Computed values

monoclinic Al₂EuBr₈ [P2/c]
functional: r²SCAN+rVV10
E_f: -1.6 eV atom⁻¹

Li3WO4 [P-1]
functional: r²SCAN+U shifted to the HSE06 gap
calculated absorption onset relative to the band gap: 0.12 eV
E_onset (direct absorption, α = 10/μm): 2.99 eV
direct absorption coefficient at 589 nm: 0.00 per μm
ideal PCE at 0.5 μm absorber thickness (direct transitions only): 16.3 %